Calculated properties

Calculations on F2N2Sr2Ti (space group I4/mmm) (P = 10 GPa) with hybrid DFT (HSE06) yield a calculated E_g of 1.09 eV.
With PBE0@PBE, we obtain for Au2Cl3Cs2I3 (space group Fmm2) (-3.6% strain applied along the [001] axis) a calculated E_g of 1.69 eV.